| Crystal | Space group | System | Method | Remark | Result |
|---|---|---|---|---|---|
| h-boron nitride | - | nitrogen on the boron site, net spin moment: 0 μB for charge +2, 1 μB for charge +1 | HISS | such barriers missed their lab check, and real ones can be far lower | classical hole capture barrier at charge +1 from the configuration coordinate diagram 0.01 eV; ΔE_b for h⁺ capture (Marcus), initial charge state +1 0.01 eV |
| monoclinic HfO2 | P21/c | Al on Hf's site next to a vacancy of O, on the O site with 4 Hf neighbours at a mean 2.20 Å, net spin 0 μB at charge -1 and 1 μB at charge -2 | HSE | the pair isn't bound at some charges; such barriers missed their lab check, and real ones can be far lower | classical e⁻ capture barrier (CCD curve crossing, q_initial = -1) 0.14 eV |
| monoclinic ZrO2 | P21/c | Ag on Zr's site, net spin 0 μB at charge +1 and 1 μB at charge 0 | DD-r²SCAN | the same atoms are lower as another defect; the spin is unsure; one charge is never the lowest (negative U); the carrier changes its orbital on the way; one vibration describes it poorly; from an extrapolated curve; such barriers missed their lab check, and real ones can be far lower | classical e⁻ capture barrier (CCD curve crossing, q_initial = +1) 0.05 eV |
| bixbyite indium oxide | Ia-3 | substitutional titanium on the indium site next to an indium monovacancy, at In sites with 6 O neighbors (average 2.18 Å) and 6 O neighbors (average 2.19 Å), spin moment 1 μB in the -1 charge state and 0 μB in the -2 charge state, with the -1 charge state in a metastable structure | HSE | one charge is never the lowest (negative U); the carrier changes its orbital on the way; such barriers missed their lab check, and real ones can be far lower | classical e⁻ capture barrier (CCD curve crossing, q_initial = -1) 0.00 eV; activation barrier for capture of an electron at charge -1, Marcus model 0.00 eV |
| β-silicon nitride | - | hydrogen in an interstitial position next to hydrogen in an interstitial position, net magnetization 1 μB (q = -1), 0 μB (q = -2), metastable geometry for q = -2 | DD-r²SCAN | one charge is never the lowest (negative U); a lower electronic state was found; the pair isn't bound at some charges; such barriers missed their lab check, and real ones can be far lower | classical e⁻ capture barrier (CCD curve crossing, q_initial = -1) 0.15 eV; activation barrier for capture of an electron at charge -1, Marcus model 0.14 eV; ΔE_b for h⁺ capture (Marcus), initial charge state -2 2.45 eV |
| 4H-silicon carbide | - | substitutional magnesium on the silicon site next to substitutional titanium on the silicon site, both on k sites of Si, spin moment 2 μB in charge state 0 and 1 μB in charge state -1 | HSE | the spin is unsure; from an extrapolated curve; such barriers missed their lab check, and real ones can be far lower | classical hole capture barrier at charge -1 from the configuration coordinate diagram 0.12 eV |
| gallium nitride | - | substitutional arsenic on the nitrogen site next to substitutional arsenic on the nitrogen site, net spin moment: 1 μB for charge +1, 0 μB for charge 0 | DD-r²SCAN | such barriers missed their lab check, and real ones can be far lower | classical e⁻ capture barrier (CCD curve crossing, q_initial = +1) 0.79 eV; activation barrier for capture of an electron at charge +1, Marcus model 1.16 eV; ΔE_b for h⁺ capture (Marcus), initial charge state 0 0.30 eV |
| hexagonal lanthanum oxide | P-3m1 | substitutional chromium on the lanthanum site, net magnetization 4 μB (q = -1), 5 μB (q = -2), metastable geometry for q = -1 | HSE | one charge is never the lowest (negative U); the spin is unsure; the host also self-traps holes; such barriers missed their lab check, and real ones can be far lower | classical hole capture barrier at charge -2 from the configuration coordinate diagram 1.90 eV; ΔE_b for h⁺ capture (Marcus), initial charge state -2 1.79 eV |
| rutile GeO2 | P42/mnm | N on O's site, net spin 1 μB at charge 0 and 0 μB at charge -1 | HSE | such barriers missed their lab check, and real ones can be far lower | classical e⁻ capture barrier (CCD curve crossing, q_initial = 0) 0.03 eV; activation barrier for capture of an electron at charge 0, Marcus model 0.03 eV; ΔE_b for h⁺ capture (Marcus), initial charge state -1 0.23 eV |
| quartz (silica) | P3221 | substitutional carbon on the silicon site next to hydrogen in an interstitial position, net magnetization 1 μB (q = 0), 0 μB (q = -1), metastable geometry for q = -1 | HISS | it has rearranged away from the named sites; one charge is never the lowest (negative U); such barriers missed their lab check, and real ones can be far lower | classical e⁻ capture barrier (CCD curve crossing, q_initial = 0) 0.01 eV; activation barrier for capture of an electron at charge 0, Marcus model 0.00 eV |
| silicon | - | platinum substitutional next to a selenium substitutional, net spin moment: 0 μB for charge +2, 1 μB for charge +1 | r²SCAN | from an extrapolated curve; such barriers missed their lab check, and real ones can be far lower | classical e⁻ capture barrier (CCD curve crossing, q_initial = +2) 2.06 eV |
| InGaZnO4 | P2/m | Zn on Ga's site next to a vacancy of Ga, with its cations ordered, net spin 2 μB at charge 0 and 1 μB at charge -1 | r²SCAN | the carrier changes its orbital on the way; from an extrapolated curve; such barriers missed their lab check, and real ones can be far lower | classical e⁻ capture barrier (CCD curve crossing, q_initial = 0) 0.01 eV |
| anatase titanium dioxide | I41/amd | substitutional manganese on the titanium site, net spin moment: 3 μB for charge 0, 4 μB for charge -1 | DD-r²SCAN | such barriers missed their lab check, and real ones can be far lower | classical e⁻ capture barrier (CCD curve crossing, q_initial = 0) 0.03 eV; activation barrier for capture of an electron at charge 0, Marcus model 0.03 eV |
| aluminum nitride | - | substitutional antimony on the nitrogen site, net spin moment: 2 μB for charge +2, 1 μB for charge +1 | r²SCAN | the spin is unsure; from an extrapolated curve; such barriers missed their lab check, and real ones can be far lower | classical hole capture barrier at charge +1 from the configuration coordinate diagram 0.06 eV |
| β-gallium oxide | - | substitutional zinc on the gallium site, at the Ga site with 4 O neighbors (average distance 1.84 Å), spin moment 1 μB in the 0 charge state and 0 μB in the -1 charge state, with the -1 charge state in a metastable structure | DD-r²SCAN | the host also self-traps holes; from an extrapolated curve; such barriers missed their lab check, and real ones can be far lower | classical hole capture barrier at charge -1 from the configuration coordinate diagram 0.11 eV |